First-principles data

According to MACE-MPA-0+D3(BJ) (machine-learned potential), Ca₂Al₂Te₅ (P3̄m1) has a volume of 32.3 Å³/atom.

At the DFT-LDA level, 1T-SiTe₂ (P3̄m1) (under uniaxial strain of +1.2% in the [11̄00] direction) shows a density of states within about 0.2 eV of the Fermi level of 0.472 states/eV per atom, a mean Fermi velocity of 5.541 10⁵ m/s, an energy relative to the unstrained cell of 0.847 meV/atom and a uniaxial stress, positive in tension of 0.679 GPa.

According to PET-OMat-S (machine-learned potential), ordered CaTe₀.₇₅S₀.₂₅ (Pm3̄m) has a volume of 30.6 Å³/atom.

According to r²SCAN, AlB₂ (P6/mmm) (+3% axial strain along [112̄0] at fixed cross-section) has a density of states within about 0.2 eV of the Fermi level of 0.116 states/eV per atom, an energy relative to the unstrained cell of 13.68 meV/atom and a uniaxial stress, positive in tension of 16.77 GPa.

According to r²SCAN, Zr₃NiO (Cmcm) (under biaxial strain of +0.75% in the (010) plane) has a longest distance from Ni to its first shell of neighbours of 2.661 Å and a strain normal to the (010) plane of -0.603 %.

At the r²SCAN level, ordered Zr₀.₅Ti₁.₅B (P1̄) (under biaxial strain of +0.75% in the (100) plane) shows a longest distance from Zr to its first shell of neighbours of 2.554 Å and a strain normal to the (100) plane of -0.319 %.

At the MS-PBEl level, Cd₃Zn₃Se₅Te (P3m1) shows a formation energy of -0.56 eV/atom.

At the PBEsol+DMFT level, SnMnS₃ (P2₁/m) (using the CoMnS₃ cell parameters) shows a largest lasting moment of a d shell in the paramagnet of 0.596 μB, a largest instantaneous moment of a d shell of 1.927 μB and a mass enhancement of the quasiparticles of 1.599.